zincblende ZnS, bismuth-for-sulfur substitution by HSE06 → distance from the Bi atom to its nearest neighbour, Zn (charge +2) 2.84 Å, displacement of the Bi atom from the lattice site (charge +2) 0.02 Å, distance from the Bi atom to its nearest neighbour, Zn (charge +1) 2.60 Å, displacement of the Bi atom from the lattice site (charge +1) 0.07 Å, distance from the Bi atom to its nearest neighbour, Zn (charge 0) 2.54 Å, displacement of the Bi atom from the lattice site (charge 0) 0.05 Å